Calculated properties

rhombohedral CaZrN2 in #166, at 12 GPa by HSE06 -> calculated electronic band gap 1.29 eV
orthorhombic RbInSe in #63, -1% uniaxial strain along [010] by HSE06 (remark: doubtful: the run may have ended in a false, metastable or unconverged electronic or spin state) -> calculated electronic band gap 0.45 eV